First-principles data

compound & case & method & remark & core-level Al 2p3/2 binding energy (from the vacuum level of the adsorbate-free surface, calibrated to one measured line) [eV] \\
\hline
AlN(10$\bar{1}$0) (clean surface) & surface Al atom (bonded to H and 3 N; 0.1 Å above the adsorbate-free surface's top heavy atom) beside reacted GeH4 (split into GeH3 (on N) and H (on Al)), adsorption density 1.08 nm⁻² & PBEsol ΔSCF on r2SCAN+rVV10 geometries & its lab check passed, but had no case like this; its calibration, in a metal, may not carry over; other products may be lower & 77.87 \\